DFT results

BiAu₃Pd₁₂ in P4/mmm, No. 123, neutral antisite gold on the palladium sublattice (Au(Pd)) (site 1 of 5), 32-atom host supercell, chemical potentials taken from the elemental phases | PET-OMAD-S (machine-learned potential) | energy of formation: -0.16 eV
Rh₉TaSc₂ in P4/mmm, No. 123, neutral missing rhodium atom (V(Rh)) (site 1 of 4), 48-atom host supercell, chemical potentials taken from the elemental phases | DFT (PBEsol) | energy of formation: 2.67 eV